{"compound": "RhCo2La6", "space_group": "P-31m", "method": "r²SCAN+rVV10", "CIE 1976 lightness": 78, "CIE a*": -2, "colour coordinate b*": -3, "CIE 1976 a,b chroma": 3}
{"compound": "GaIrBa", "space_group": "P4/nmm", "method": "r²SCAN+rVV10", "CIE 1976 lightness": 72, "CIE a*": 6, "colour coordinate b*": -1, "CIE 1976 a,b chroma": 6}
{"compound": "In4RuLa", "space_group": "Pmma", "method": "r²SCAN", "CIE 1976 lightness": 78, "CIE a*": 2, "colour coordinate b*": 2, "CIE 1976 a,b chroma": 3}
{"compound": "Ag3Te2", "space_group": "P-421m", "method": "r²SCAN+rVV10", "CIE 1976 lightness": 53, "CIE a*": -1, "colour coordinate b*": -10, "CIE 1976 a,b chroma": 10}
{"compound": "V2Nb3Si3", "space_group": "P63/mcm", "method": "r²SCAN", "CIE 1976 lightness": 77, "CIE a*": 3, "colour coordinate b*": 1, "CIE 1976 a,b chroma": 3}
{"compound": "Pd4Sb", "space_group": "Cmmm", "method": "r²SCAN", "CIE 1976 lightness": 80, "CIE a*": 0.00, "colour coordinate b*": 3, "CIE 1976 a,b chroma": 3}
{"compound": "Pt2DySi2", "space_group": "I4/mmm", "method": "r²SCAN", "CIE 1976 lightness": 76, "CIE a*": -2, "colour coordinate b*": 7, "CIE 1976 a,b chroma": 7}
{"compound": "Rh3MgY2Ge4", "space_group": "P-4m2", "method": "r²SCAN", "CIE 1976 lightness": 72, "CIE a*": 7, "colour coordinate b*": 3, "CIE 1976 a,b chroma": 8}
{"compound": "AgCu6Pd", "space_group": "P4/mmm", "method": "r²SCAN", "CIE 1976 lightness": 85, "CIE a*": 1, "colour coordinate b*": 9, "CIE 1976 a,b chroma": 9}
{"compound": "ZnPd2Y", "space_group": "Pmmn", "method": "r²SCAN", "CIE 1976 lightness": 74, "CIE a*": 1, "colour coordinate b*": 1, "CIE 1976 a,b chroma": 2}
{"compound": "InPdNi2Sc4", "space_group": "R-3m", "method": "r²SCAN", "CIE 1976 lightness": 71, "CIE a*": -4, "colour coordinate b*": 0.00, "CIE 1976 a,b chroma": 4}
{"compound": "PbZnCa", "space_group": "P63mc", "method": "r²SCAN", "CIE 1976 lightness": 86, "CIE a*": -5, "colour coordinate b*": 1, "CIE 1976 a,b chroma": 5}
{"compound": "Ti4Ru5Al", "space_group": "P4/mmm", "method": "r²SCAN", "CIE 1976 lightness": 81, "CIE a*": -1, "colour coordinate b*": -3, "CIE 1976 a,b chroma": 3}
{"compound": "In2AuPd6", "space_group": "C2/m", "method": "r²SCAN", "CIE 1976 lightness": 81, "CIE a*": 1, "colour coordinate b*": 7, "CIE 1976 a,b chroma": 7}
{"compound": "Ca3Zn2P4", "space_group": "C2/m", "method": "r²SCAN", "CIE 1976 lightness": 65, "CIE a*": 0.00, "colour coordinate b*": -6, "CIE 1976 a,b chroma": 6}
{"compound": "BiPd7P2", "space_group": "I4/mmm", "method": "r²SCAN", "CIE 1976 lightness": 77, "CIE a*": 2, "colour coordinate b*": 4, "CIE 1976 a,b chroma": 5}
{"compound": "Sn3NiBa", "space_group": "Pmn21", "method": "r²SCAN", "CIE 1976 lightness": 81, "CIE a*": 0.00, "colour coordinate b*": 4, "CIE 1976 a,b chroma": 4}
{"compound": "Sn2NiSc6", "space_group": "P-62m", "method": "r²SCAN", "CIE 1976 lightness": 71, "CIE a*": -6, "colour coordinate b*": 0.00, "CIE 1976 a,b chroma": 6}
{"compound": "VNi12Sn3", "space_group": "P4/mmm", "method": "r²SCAN", "CIE 1976 lightness": 85, "CIE a*": -1, "colour coordinate b*": 7, "CIE 1976 a,b chroma": 7}
{"compound": "La2Ir3CuSn4", "space_group": "P-4m2", "method": "r²SCAN", "CIE 1976 lightness": 74, "CIE a*": 3, "colour coordinate b*": 6, "CIE 1976 a,b chroma": 6}
{"compound": "Ca2SbO2Se2", "space_group": "C2/m", "method": "r²SCAN", "CIE 1976 lightness": 60, "CIE a*": -6, "colour coordinate b*": 5, "CIE 1976 a,b chroma": 8}
{"compound": "Ga3PtSc2", "space_group": "P3m1", "method": "r²SCAN", "CIE 1976 lightness": 79, "CIE a*": -3, "colour coordinate b*": 0.00, "CIE 1976 a,b chroma": 4}
{"compound": "FeNiRh6", "space_group": "P4/mmm", "method": "r²SCAN", "CIE 1976 lightness": 90, "CIE a*": 0.00, "colour coordinate b*": 1, "CIE 1976 a,b chroma": 1}
{"compound": "InPt3La2Si4", "space_group": "P-4m2", "method": "r²SCAN", "CIE 1976 lightness": 73, "CIE a*": 0.00, "colour coordinate b*": -2, "CIE 1976 a,b chroma": 2}
{"compound": "Ga2Mg6Sr", "space_group": "P4/mmm", "method": "r²SCAN", "CIE 1976 lightness": 89, "CIE a*": 0.00, "colour coordinate b*": 1, "CIE 1976 a,b chroma": 1}
{"compound": "B2 VRu", "space_group": "Pm-3m", "method": "r²SCAN", "CIE 1976 lightness": 80, "CIE a*": 4, "colour coordinate b*": -5, "CIE 1976 a,b chroma": 6}
{"compound": "Pd2Au3", "space_group": "Cmcm", "method": "r²SCAN", "CIE 1976 lightness": 81, "CIE a*": 0.00, "colour coordinate b*": 5, "CIE 1976 a,b chroma": 5}
{"compound": "Sc2Zn3Sn3", "space_group": "Pmmm", "method": "r²SCAN", "CIE 1976 lightness": 86, "CIE a*": -2, "colour coordinate b*": 4, "CIE 1976 a,b chroma": 5}
{"compound": "Pd9Sc2La", "space_group": "P4/mmm", "method": "r²SCAN", "CIE 1976 lightness": 80, "CIE a*": -3, "colour coordinate b*": -4, "CIE 1976 a,b chroma": 5}
{"compound": "ScFe2Ga", "space_group": "Pmma", "method": "r²SCAN", "CIE 1976 lightness": 78, "CIE a*": -1, "colour coordinate b*": 2, "CIE 1976 a,b chroma": 2}
{"compound": "Sc4CBi2", "space_group": "I4/mmm", "method": "r²SCAN", "CIE 1976 lightness": 66, "CIE a*": 0.00, "colour coordinate b*": -5, "CIE 1976 a,b chroma": 5}
{"compound": "Al2AgTi", "space_group": "P4/mmm", "method": "r²SCAN", "CIE 1976 lightness": 74, "CIE a*": -3, "colour coordinate b*": 4, "CIE 1976 a,b chroma": 5}